r2SCAN run on Sr(111) surface (Im-3m), 13.5 Å film finished: ⟨dNN⟩ = 4.058 Å, separation of the film's two opposite outermost atomic planes = 12.39 Å, minimum atomic pair distance r_min = 4.048 Å
r2SCAN run on Cd3Zn4SSe6 (Cm) finished: lattice constant a = 13.68 Å, b-axis lattice constant = 4.091 Å, unit cell dimension c = 12.40 Å, lattice angle β of the conventional cell = 95.75 degrees
PBEsol run on ScNbCo2Sb2 (Pmn2_1), neutral niobium-on-antimony antisite defect (4-fold site), 24-atom cell finished: calculated largest energy gap near the Fermi level = 0.439 eV, calculated gap between the highest occupied and lowest unoccupied levels = 0.439 eV
r²SCAN+SOC run on LaRhCuZn (R3m), (11-20) surface, 8.5 Å film (remark: doubtful: it includes the strain energy of another functional's geometry) finished: γ_surf = 1.20 J/m^2